First-principles data

crystal, case, method, remark, projectile KE after 13 fs [eV], projectile KE after 15 fs [eV], projectile KE after 16.9 fs [eV], projectile KE after 20.8 fs [eV], projectile KE after 22.7 fs [eV]
bare W(100) slab, "one impact of a neutral 25 eV He atom, incident along the normal, on a line that passes 0.42 Å from W at the top and 1.76 Å from W 1.5 Å below the top, slab at 0 K, depths below the host's highest atom, negative above it", r2SCAN molecular dynamics, "one trajectory, not a mean", 22.46, 23.14, 23.40, 23.50, 23.52